Calculated properties

| crystal | space group | case | method | remark | result | lab value |
|---|---|---|---|---|---|---|
| YNbRu2 | Fm-3m | (311) surface | r2SCAN meta-GGA | - | surface formation energy 2.06 J/m^2 | - |
| BaV(PO₄)₂ | C2/m, #12 | - | HSE06, on the structure from r2SCAN+U, of the electrons alone, at long wavelengths | - | optical refractive index 1.811; optical anisotropy Δn 0.124 | - |
| V6O13 | C2/m | - | r2SCAN meta-GGA | the magnetic order is undecided | highest magnetic moment on any atom 0.75 μB; Js 0.22 T; Fermi-level spin polarization magnitude 100 %; energy change from FM to the most stable non-FM ordering 1 meV per magnetic atom | - |
| Ag2O3 | Fdd2 | no spin | HSE06 hybrid DFT | - | calculated smallest direct band-gap energy Eg,dir 2.12 eV; calculated density 6.90 g/cm³ | Ag2O3 (Fdd2): density 7.084 g/cm³ |
| B2 HfCo | Pm-3m | (110) surface | r2SCAN meta-GGA | - | work function φ 4.13 eV | - |
| LiB₃₈N₃₈ | P3̄, #147 | - | r2SCAN+rVV10 | the magnetic order is undecided | net spin moment 0.01 μB/atom | - |
| Ta₂TcB₂(111) | Cmmm, #65 | - | RPBE | on (111), nearest to Tc | Ea(N₂(g) dissociative adsorption, RPBE) 0.11 eV | - |
| Mn3N | P6322 | (11-21) surface | r2SCAN meta-GGA | - | surface formation energy 1.58 J/m^2 | - |